a gallium vacancy near the interface of SiO2 with the two polar faces of GaN (1.2 Å into the GaN from interface 2, the N face, (000-1), of GaN against SiO2, at a site bonded to 4 N) was studied in TASK (remark: one site in one model; a metastable level in HSE06; the defect moves or rebonds away from this site; the same calculation in HSE06 missed its lab check), where its transition level above valence band of GaN (-1/-2) equals 1.31 eV. V_N near the interfaces of Si3N4 on polar-terminated GaN (3.4 Å into the amorphous Si3N4 from interface 1, the Ga face, (0001), of GaN against Si3N4) was studied in HISS (remark: one site in one model; the same calculation in HSE06 missed its lab check), where its transition level above valence band of GaN (+1/0) equals 3.22 eV and its transition level above valence band of GaN (0/-1) equals 3.67 eV.